When Ti/C co-doped Al<sub>0.75</sub>Sc<sub>0.25</sub>N (8.33% Ti on metal sites, 8.33% C on anion sites) constrained to the flat-layered hexagonal geometry (no applied stress, one SQS realization with cell contents Al<sub>32</sub>Sc<sub>12</sub>Ti<sub>4</sub>C<sub>4</sub>N<sub>44</sub>) is calculated with r²SCAN+rVV10, the effective coordination number of N is 4.5, the mean bond length of N is 2.007 Å, the effective coordination number of C is 4.8 and the mean bond length of C is 2.022 Å.

When rock salt GaN with Be on 12.5% of the cation sites and Ti on 12.5% of the cation sites (stress-free, one quasi-random Ga36Be6Ti6N48 cell) is calculated with r²SCAN+rVV10, the effective coordination number of N is 4.9 and the mean bond length of N is 2.029 Å.